## clean α-Al2O3(0001), reacted acetic acid (split into C2H3O2 (on Al) and H (on O)), surface concentration Γ = 0.73 nm⁻²
r²SCAN on r²SCAN+rVV10 geometries results
remark: other products may be lower
adsorbate-induced VL shift vs. the surface before adsorption: -0.20 eV

## clean (100) surface of silicon with p(2×2) ordering of buckled dimers, intact adsorbed Ti(NMe2)4, surface concentration Γ = 0.85 nm⁻²
r²SCAN on r²SCAN+rVV10 geometries results
remark: partly dissociated, with a bond stretched by over 18%
adsorbate-induced VL shift vs. the surface before adsorption: -1.65 eV

## α-cristobalite SiO2(101) slab with single (Q3) silanols at a coverage of 4.9 nm⁻², adsorbed product of the step O-H* + SiPh(OMe)3 → O-SiPh(OMe)2* + MeOH, surface concentration Γ = 0.61 nm⁻²
r²SCAN on r²SCAN+rVV10 geometries results
remark: the product may have lower forms
adsorbate-induced VL shift vs. the surface before adsorption: -0.68 eV

## hydroxylated (-111) face of monoclinic-phase HfO2 bearing 2.3 terminal and 2.3 bridging OH groups per square nanometer, intact adsorbed HCl, surface concentration Γ = 0.76 nm⁻²
r²SCAN on r²SCAN+rVV10 geometries results
remark: at best metastable, as a reacted form is lower
adsorbate-induced VL shift vs. the surface before adsorption: 0.04 eV